First-principles data

formula  space group  method  modulus of elasticity in shear [GPa]  modulus of elasticity [GPa]
MgSc2SnO6  R-3, No. 148  DFT (r2SCAN)  72  180
MnIr3PtGa3  I41/amd, No. 141  DFT (r2SCAN)  79  211
Lu2Y2C3  Cmmm, No. 65  r²SCAN+rVV10  69  170
LiHgBO3  C2/c, No. 15  DFT (r2SCAN)  25  66
Si4O7Te  Cm, No. 8  r²SCAN+rVV10  22  50
CsKAl6O4N4  I-42d, No. 122  r²SCAN+rVV10  64  164
TiV2Tc2Co  Pmma, No. 51  DFT (r2SCAN)  108  280
Ca6Sc2O9  P-3m1  DFT (r2SCAN)  68  175
IrAsSe  R-3  r²SCAN+rVV10  114  281
Li2Mg27Zn8Hf2O40  P1  DFT (r2SCAN)  93  236
Sc4ZrN4  I4/m, No. 87  DFT (r2SCAN)  125  303
Li2SrLaMgScN4  P21, No. 4  DFT (r2SCAN)  56  138